DFT results

[PBE] ordered Zr0.75Hf0.25O2 [Amm2]: volume = 11.5 Å3/atom
[r²SCAN] ScNbH2 [Pmmm]: mean density of states in a window of roughly ±0.2 eV centred on EF = 0.382 states/eV per atom, Fermi velocity averaged over the Fermi surface = 3.469 10⁵ m/s